Simulation summary

- C7V8 (No. 212): rev-vdW-DF2 (remark: not checked against measurements) ΔE_f -0.6 eV atom⁻¹